| compound | symmetry | case | method | remark | result |
|---|---|---|---|---|---|
| the gas-phase dissociative ionization e⁻ + CrO2(OEt)2 → CrO(OEt)2 + O⁺ + 2 e⁻ | - | - | r2SCAN-D4//ωB97X-D3(BJ) | not checked against measurements; the double hybrid and the other functionals disagree | thermodynamic threshold (T = 0 K) 19.02 eV |
| HfN | Fm-3m | Os migration by the vacancy mechanism, on Hf's site, paired with a vacancy of Hf | PBEsol on r2SCAN geometries | not checked against measurements | solute–vacancy binding enthalpy at 0 K (positive when the pair is bound) 0.49 eV |
| amorphous oxide with a metal composition of In:Ga:Zn = 5:1:3 | - | O atom (bonded to 3 In and 1 Zn; 3.52 Å from the defect) at two interstitial H from a split H2 (charge 0; as one H on metal and a hydroxyl; the metals nearest to either H are Zn at 1.7 Å, Zn at 2.0 Å, In at 2.5 Å, In at 2.6 Å and In at 2.6 Å) | HSE06 on r2SCAN geometries | such values missed their lab check; a learned potential made the glass; the sign means little, as η is near 1 | ¹⁷O NMR quadrupolar coupling parameter C_Q -1.69 MHz |
| clean monoclinic ZrO2(001) surface | - | etch step CCl4(g) → CCl3 (near the surface, with no covalent bond to it) + Cl (on 2 Zr), where the CCl3 is held as a cation (CCl4 breaking its C-Cl bond), 1.07 nm² surface cell | HSE06-D3(BJ)//r2SCAN+rVV10 | not checked against measurements; the saddle may be that of another motion; the surface is metastable, as it has a lower form | E(TS) − E(adsorbed state) 0.93 eV; transition-state energy relative to the separated reactants 0.26 eV; barrier height for the reverse reaction 0.15 eV; highest overall barrier between any state and a later state on the energy profile 0.93 eV |
| zinc-blende AsB | - | C dopant on an As site paired with a Si dopant on a B site (C(As)–Si(B)), charge 0, C3v symmetry, local vibrational mode: the 3rd highest of 9, mostly of atoms other than the defect's C and Si, 2-fold degenerate, in a phonon gap | r²SCAN | - | kinetic energy fraction of the mode localised on the largest contributor of the 3 B neighbours at 1.72 Å from the defect C 0.14; fraction of the mode's kinetic energy on a B atom 1.72 Å from the defect's C atom (2nd largest fraction among 3 such atoms) 0.13; squared amplitude of the normalised mass-weighted eigenvector on a B atom 1.72 Å from the defect C, 3rd largest of 3 such values 0.13; largest single-atom fractional contribution to the kinetic energy of the mode among 5 nearby boron atoms 0.05; fraction of the mode's kinetic energy on a nearby B atom (2nd largest contribution among 5 such atoms) 0.04; fraction of the mode's kinetic energy on a nearby B atom (3rd largest contribution among 5 such atoms) 0.04 |
| the intermediate in the aqueous oxidation of the Si-Ge bond of SiF3-Ge(GeH3)3 (a cluster model of SiGe) by HO2⁻ | - | 3 further explicit waters, etchant at 1 mol/L, multistep oxidation; at this point: adduct | ωB97M-V/SMD//B3LYP-D4 | - | Wiberg bond index (WBI) for the Si-Ge bond to the departing group 0.81; central Si atomic charge (IAO) 1.72 e; leaving-germanium IAO charge -0.23 e; Wiberg bond order (WBO) of the new silicon–oxygen bond 0.55 |
| amorphous In-Zn-O with In:Zn = 2:1 | - | Zn atom (bonded to 5 O; 3.89 Å from the defect) at an O vacancy holding two H (charge +2; as one H on metal and a hydroxyl; the missing O was bonded to 4 In; nearest metals In at 1.9 Å, In at 2.0 Å, In at 2.4 Å, In at 2.6 Å and In at 3.3 Å) | r²SCAN | such values missed their lab check; a learned potential made the glass; includes a lasting rearrangement of the glass | zinc-67 quadrupolar coupling C_Q 23.0 MHz; EFG tensor asymmetry 0.65 |
| CO on F-terminated Si(111), all top-layer Si dangling bonds capped by F | - | intact molecule, surface coverage 0.87 nm^-2 | r2SCAN+rVV10 in VASP | not checked against measurements; an idealized termination | adsorption energy (negative if bound) -0.09 eV |
| amorphous Ga-Zn-O with Ga:Zn = 1:1 | - | O atom (neighbours Ga at 1.87 Å (which has 4 O), Ga at 1.88 Å (4 O), Ga at 2.07 Å (5 O)), defect-free quenched configuration #4, spectral broadening 1 eV, measured ZnO peak used as the energy calibration standard | LAK with a full core hole on r2SCAN geometries | not checked against measurements; a learned potential made the glass | σ_abs at the only O K-edge peak 1.66 Mb |
| surface reaction SiHCl3_ads → SiHCl2_ads + Cl_ads on Ti5Si3(0001), Si/Ti termination | - | - | harmonic transition-state theory on rev-vdW-DF2 | this method missed its lab check on barriers; the program warned about an electronic state; the saddle has no imaginary mode on a rigid slab; the barrier may be too low, as DFT didn't follow the whole path; it probably has a faster way to split | log10 of the forward rate coefficient in s⁻¹ at 200 °C 12.3; log10 of the forward rate coefficient in s⁻¹ at 300 °C 12.4; log10 of the forward rate coefficient in s⁻¹ at 400 °C 12.5; log10(k_rev/s⁻¹) at 300 °C, per site at unit coverages -4.2 |
| cubic CoSi2 | Fm-3m | free-standing 1.13 nm thick (110) film, 6 atomic planes, ordered array of 5 H adatoms per nm² on the upper surface | r²SCAN | - | relaxed d_1,2 (top layer = 1) 1.853 Å; relaxed d_2,3 (top layer = 1) 1.888 Å; relaxed d_3,4 (top layer = 1) 1.869 Å |
| gaseous ethanol (EtOH) | - | C atom (bonded to 2 H, O and C), molecule in isolation | all-electron r2SCAN ΔSCF on r2SCAN+rVV10 geometries | - | ΔBE(C 1s) vs. gas-phase CH4 (reference C bonded to 4 H) 1.47 eV |